Simulation summary

Formula & Symmetry & Theory & Result & observed \\
\hline
Pb$_2$HfO$_6$ & P4$_2$/mnm & r2SCAN shifted to the HSE06 gap & refractive index n (λ → ∞) 2.23; ε$_∞$ 4.99; n(589 nm) 2.36; birefringence Δn at long wavelengths 0.100; birefringence value (Δn) at λ = 589 nm 0.078; E$_{onset}$ (direct absorption, α = 1/μm) 2.73 eV & - \\
rhombohedral RbTbTe2 & R-3m & r2SCAN+rVV10 shifted to the HSE06 gap & refractive index n (λ → ∞) 2.47; ε$_∞$ 6.09; n(589 nm) 2.75; birefringence Δn at long wavelengths 0.154; birefringence value (Δn) at λ = 589 nm 0.274; E$_{onset}$ (direct absorption, α = 1/μm) 2.91 eV & - \\
Eu2SiS4 & P21 & r2SCAN shifted to the HSE06 gap & refractive index n (λ → ∞) 2.26; ε$_∞$ 5.11; n(589 nm) 2.54; birefringence Δn at long wavelengths 0.117; birefringence value (Δn) at λ = 589 nm 0.296; E$_{onset}$ (direct absorption, α = 1/μm) 2.12 eV & - \\
Ca$_2$LuRuO$_6$ & P2$_1$/c & r2SCAN shifted to the HSE06 gap & refractive index n (λ → ∞) 2.27; ε$_∞$ 5.13; n(589 nm) 2.42; birefringence Δn at long wavelengths 0.030; birefringence value (Δn) at λ = 589 nm 0.059; E$_{onset}$ (direct absorption, α = 1/μm) 2.88 eV & - \\
La3CuSiSe7 & P63 & r2SCAN+rVV10 shifted to the HSE06 gap & refractive index n (λ → ∞) 2.70; ε$_∞$ 7.32; n(589 nm) 2.94; birefringence Δn at long wavelengths 0.083; birefringence value (Δn) at λ = 589 nm 0.120; E$_{onset}$ (direct absorption, α = 1/μm) 2.78 eV & - \\
disilver hydrogen phosphate (Ag$_2$HPO$_4$) & P3$_1$12 & r2SCAN shifted to the HSE06 gap & refractive index n (λ → ∞) 1.83; ε$_∞$ 3.35; n(589 nm) 1.87; birefringence Δn at long wavelengths 0.013; birefringence value (Δn) at λ = 589 nm 0.017; ν$_d$ 30 & Ag2HPO4 (phase not stated): refractive index = 1.8036 (single crystal, at 589 nm, in the basal plane, hexagonal, relative to air) \\
ordered Hf$_{0.5}$Ti$_{0.5}$O$_2$ & I-4m2 & r2SCAN shifted to the HSE06 gap & refractive index n (λ → ∞) 2.11; ε$_∞$ 4.47; n(589 nm) 2.18; birefringence Δn at long wavelengths 0.064; birefringence value (Δn) at λ = 589 nm 0.088; ν$_d$ 23 & Hf0.5Ti0.5O2 (orthorhombic, Pbcn): refractive index = 2.08 (film, at 550 nm, as deposited, XPS Hf:Ti 0.48:0.52) \\
NiRe2O8·4H2O & P-1 & r2SCAN+U+rVV10 shifted to the HSE06 gap & refractive index n (λ → ∞) 1.81; ε$_∞$ 3.28; n(589 nm) 1.85; birefringence Δn at long wavelengths 0.047; birefringence value (Δn) at λ = 589 nm 0.052; ν$_d$ 31 & - \\